Simulation summary

compound, symmetry, functional, density [g/cm³]
trigonal CsHoAl4C4, "P-3m1, No. 164", DFT (r2SCAN), 5.14